AlInN2 (R3m), neutral Al interstitial, 28-atom cell by r2SCAN meta-GGA => maximum displacement of a host atom from its unrelaxed position 0.466 Å
CsKBr2 (R-3m) by DFT (PBE) => me* 0.39 m_e
CoB4 (Pnnm), (010) surface, 5.3 Å film by DFT (PBE) (remark: doubtful: it includes the strain energy of another functional's geometry) => γ_surf 3.23 J/m2
dimagnesium silicide (Fm-3m) by DFT (PBEsol) => a-axis length 6.324 Å; vs expt.: a = 6.34 Å (antifluorite)